cubic LiRhAl₂ [Fm3̄m] was studied in HSE06 (remark: not checked against measurements), where its ballistic conductance per unit area across the (001) plane equals 0.902 ×10¹⁵ S/m², its ballistic conductance per unit area across the (110) plane equals 0.887 ×10¹⁵ S/m², its ballistic conductance per unit area across the (111) plane equals 0.906 ×10¹⁵ S/m² and its ⟨G/A⟩ in the ballistic limit, averaged over all plane normals equals 0.900 ×10¹⁵ S/m².